DFT results

interfacial Mg at coincident Mo(110)/TiN(001), one solute atom per 0.84 nm², matched at 12:10 surface cells, rotated by 26.2°, TiN strained by -1.9% and -4.1%; r²SCAN (remark: not checked against measurements; an idealized interface, with no sites tried inside the TiN; the fracture surfaces are metastable); free-surface segregation energy from a substitutional site in bulk Mo (negative if bound) (solute on the Mo fracture surface) -2.01 eV
interfacial Au at coincident Mo(110)/Ru(0001), one solute atom per 1.05 nm², matched at 15:16 surface cells, rotated by 24.7°, Ru strained by 3% and 0.9%; r²SCAN (remark: not checked against measurements; an idealized interface, with no sites tried inside the Ru); free-surface segregation energy from a substitutional site in bulk Mo (negative if bound) (solute on the Mo fracture surface) -1.75 eV
Ca at the Σ7 (321)[-111] symmetric tilt grain boundary in bcc Mo, one solute atom per 0.93 nm²; r²SCAN (remark: not checked against measurements); free-surface segregation energy from a substitutional site in bulk Mo (negative if bound) (solute left where the cleavage finds it) -3.32 eV
Hf segregant at the coincidence interface between Mo(110) and β-Si3N4(0001), one solute atom per 1.05 nm², matched at 15:2 surface cells, rotated by 19.5°, Si3N4 strained by 3.6% and 1.5%; r²SCAN (remark: not checked against measurements; an idealized interface, with no sites tried inside the Si3N4; the fracture surfaces are metastable); free-surface segregation energy from a substitutional site in bulk Mo (negative if bound) (solute on the Mo fracture surface) -0.77 eV
Ru at the coincidence interface of Mo(110) with Ta-terminated WC-type TaN(0001), one solute atom per 1.05 nm², matched at 15:14 surface cells, rotated by 0.4°, TaN strained by 1.4% and -0.7%; r²SCAN (remark: not checked against measurements; an idealized interface, with no sites tried inside the TaN; the host has moments that may be an artifact); free-surface segregation energy from a substitutional site in bulk Mo (negative if bound) (solute on the TaN fracture surface) -1.04 eV